Calculations on La$_{3}$Al intermetallic [I4/mmm, no. 139] with DFT (PBE) yield a mass per unit volume of 6.02 g cm⁻³, a decomposition energy ΔE$_{d}$ (compound minus competing phases) of 37 meV atom⁻¹, a crystal binding energy relative to isolated atoms of 4.20 eV/atom and a D(E$_{F}$) of 1.47 per eV per atom. When La3Al (hexagonal, P63/mmc) is measured, the density is 5.971 g/cm³ (X-ray density).

Calculations on strontium calcium tungsten oxide (SrCa$_{2}$WO$_{6}$) [R3, no. 146] with HSE06 hybrid DFT yield a theoretical VBM–CBM gap of 4.76 eV.